First-principles data

gaseous YOCl, name: chlorooxoyttrium by PBE0-D3(BJ)//ωB97X-D3(BJ) (remark: not checked against measurements) -> vertical ionization energy 9.19 eV, ionization energy (adiabatic) 8.76 eV, vertical electron affinity (VEA) 1.32 eV, EA_ad 1.40 eV, vertical photodetachment energy of the anion 1.46 eV
surface reaction AlH(CH$_3$)$_2$Cl* + Cu* → Al(CH$_3$)$_2$Cl* + CuH* on the Al-terminated (001) surface of θ-CuAl$_2$ by harmonic transition-state theory on optB88-vdW//rev-vdW-DF2 (remark: the same calculation in rev-vdW-DF2 missed its lab check on barriers) -> log10 of the reverse rate constant in s⁻¹ at 300 °C, per site at unit coverages 9.1
SiCl$_2$(CH$_3$)$_2$ on Cu(111) by rev-vdW-DF2 -> C–Si bond distance in the adsorbate 1.85 angstrom, max. Si-Cl bond length (adsorbate) 2.11 angstrom
amorphous InGaZnO_x (In/Ga/Zn molar ratio 1/1/2), O atom (bonded to 2 Ga and 1 Zn at 1.84 to 1.97 Å), melt-quench model no. 6, without defects by r²SCAN (remark: such values missed their lab check; a learned potential made the glass) -> ¹⁷O NMR quadrupolar coupling parameter C_Q 5.68 MHz, asymmetry parameter of the nuclear quadrupole interaction 0.33
hydroxylated (-111) surface of monoclinic HfO$_2$ with 2.3 terminal and 2.3 bridging OH groups per nm², C atom (bonded to 2 H and 2 C; one of 2 alike) of intact adsorbed trimethyl(pyrrolidino)silane, adsorbate coverage of 0.76 per nm² by PBEsol ΔSCF on r²SCAN+rVV10 geometries (remark: its lab check passed, but had no case like this) -> C 1s BE (vs. E$_{vac}$ of the adsorbate-free surface, one-point calibration to experiment) 290.02 eV
amorphous InGaZnO_x (In/Ga/Zn molar ratio 1/3/2), O atom (bonded to 1 In and 2 Ga; 3.30 Å from the defect) at an O vacancy holding one H (charge +1; as H on metal; the missing O was bonded to 2 Ga and 1 Zn; nearest metals Ga at 1.7 Å, Zn at 1.9 Å, Ga at 2.1 Å, Ga at 2.9 Å and In at 3.5 Å) by r²SCAN (remark: such values missed their lab check; a learned potential made the glass) -> ¹⁷O NMR quadrupolar coupling parameter C_Q 4.57 MHz, asymmetry parameter of the nuclear quadrupole interaction 0.54
SiClI* on Ni/Si-terminated NiSi(111) by rev-vdW-DF2 (remark: the surface itself rearranges; a bond is so stretched that an adsorbate may be little more than its pieces; some starts fell apart, so it may be short-lived) -> nearest surface Ni distance from adsorbate Si 2.25 angstrom, shortest Si_ads–Si_surf distance 2.36 angstrom, nearest surface Si distance from adsorbate I 2.53 angstrom, Cl–Si bond distance in the adsorbate 2.09 angstrom
alpha-alumina (space group R-3c, #167), Ta on the Al site (Ta$_{\mathrm{Al}}$), energetically preferred configuration in each charge state by HSE06 (remark: not checked against measurements) -> formation energy relative to the unstrained crystal at -1.5% hydrostatic volume strain, charge +2, Fermi energy at the valence band edge 242 meV, formation energy relative to the unstrained crystal at +1.5% hydrostatic volume strain, charge +2, Fermi energy at the valence band edge -235 meV, formation enthalpy change of the defect in charge state +2 with -2% equibiaxial strain in the (001) plane, Fermi energy at the valence-band edge 626 meV, formation enthalpy change of the defect in charge state +2 with +2% equibiaxial strain in the (001) plane, Fermi energy at the valence-band edge -162 meV, ΔE$_{form}$ (-1% strain, uniaxial stress ∥ [100], q = +2, E$_F$ at VBM, most stable orientation) 108 meV, ΔE$_{form}$ (+1% strain, uniaxial stress ∥ [100], q = +2, E$_F$ at VBM, most stable orientation) -30 meV
rock-salt MgO with 2 Be for Mg in 16 formula units, lowest arrangement found, stress-free by PBEsol (remark: not checked against measurements) -> ΔE vs. 0.875 rocksalt MgO + 0.125 wurtzite BeO 175.1 meV per formula unit
gas-phase reaction [Be(NMe2)2]2 → 2 Be(NMe2)2 by a collision-limit estimate on ωB97M(2)//PBE0-D3(BJ) (remark: not checked against measurements) -> upper limit of log10 k∞ (k∞ in s⁻¹) at 200 °C -4.8, upper limit of log10 k∞ (k∞ in s⁻¹) at 300 °C -0.6, upper limit of log10 k∞ (k∞ in s⁻¹) at 400 °C 2.4
isolated neutral Cu–Ir diatomic system, lowest-energy state found, zero impact parameter, as a function of c.m. collision energy by scalar-relativistic ωB97M-V (remark: not checked against measurements) -> r$_{min}$ at 300 eV 0.870 angstrom, r$_{min}$ at 1000 eV 0.656 angstrom, r$_{min}$ at 3000 eV 0.4823 angstrom
rock-salt titanium carbide, vacancy–O defect pair (V$_{\mathrm{C}}$–O$_{\mathrm{C}}$), in the lowest-lying minimum on its diffusion path by PBEsol (remark: a rival form or path lies close; not checked against measurements) -> P$_{min}$, lowest principal value of the elastic dipole tensor P$_{ij}$ (P > 0 for expansion) -0.6 eV, intermediate eigenvalue of the elastic dipole tensor (positive for lattice expansion) 0.0 eV, largest principal value of the elastic dipole tensor (positive for lattice expansion) 0.7 eV
strontium copper silicide SrCu$_2$Si$_2$ (space group I4/mmm, #139), (110) single crystal, in-plane transport perpendicular to [1-11], fully diffuse surface scattering (p = 0) by r²SCAN + a Boltzmann size-effect model (remark: not checked against measurements; its bulk resistivity comes from a calculation that missed its lab check) -> resistivity of a 5 nm wide square wire at 295 K 36.5 uOhm cm, resistivity of a 10 nm wide square wire at 295 K 23.3 uOhm cm, resistivity of a 20 nm wide square wire at 295 K 16.6 uOhm cm
the gas-phase dissociative ionization e⁻ + AlBr3(NHMe2) → AlBr3 + HNMe2⁺ + 2 e⁻ by CCSD(T)//ωB97X-D3(BJ) (remark: not checked against measurements) -> reaction threshold energy from thermochemistry at 0 K 10.16 eV
amorphous In-Ga-Zn oxide (In:Ga:Zn = 4:1:1), O atom (bonded to 2 In and 1 Ga; to 2 In, 1 Ga and 1 Zn without the defect; 2.61 Å from the defect) at an O vacancy holding one H (charge -1; as H on metal; the missing O was bonded to 2 In, 1 Ga and 1 Zn; nearest metals Zn at 1.8 Å, In at 1.8 Å, Zn at 2.5 Å, In at 2.7 Å and In at 3.5 Å) by HSE06 on r²SCAN geometries (remark: such values missed their lab check; a learned potential made the glass; it may ionize in a larger cell; metals trap two of the electrons, and in HSE06 such forms are almost never as stable as charge +1) -> ¹⁷O NMR quadrupolar coupling parameter C_Q 5.11 MHz
adsorbate-free Si(001)-2×1 with SB steps in the rebonded configuration, reaction AsH2C(CH3)3(g) → AsHC(CH3)3* + H* (dissociative adsorption) at two neighbouring rebonded atoms at a step's foot (bare Si and bare Si), 4.73 nm² surface cell by RPBE//r²SCAN+rVV10 (remark: r2SCAN+rVV10 missed its lab check on barriers; the steps were kept buckled, though a level form with spins is lower in some methods) -> transition-state energy relative to the separated reactants -0.56 eV